Computed values

[r²SCAN+rVV10] polar orthorhombic (Pca21) HfO2 with Mg on 3.12% of the cation sites and compensating vacancies on 1.56% of the O sites, (001) film with ε_xx = ε_yy = -3% in the film plane, one Hf31MgO63 SQS supercell, homogeneous reversal, former spacer layers carrying the polarization afterwards and former polar layers acting as spacers: average relative displacement of anions and cations on polarization reversal = 0.589 Å, average effective charge carried by an anion during switching = -2.05 e